Calculated properties

compound; symmetry; case; theory; remark; result
tetragonal perovskite BTO; -; under uniaxial strain of +1.6% in the [001] direction; rigid-ion Morse (force field); doubtful; "strain energy E_s 1.308 meV atom⁻¹; uniaxial tensile stress (negative in compression) 2.000 GPa"
NbVSe4; Cmmm; biaxially strained by +2% in the (001) plane, cell otherwise fixed; CHGNet 0.3.0 (machine-learned potential); -; "strain energy E_s 8.401 meV atom⁻¹; average in-plane stress (tensile positive) 2.550 GPa"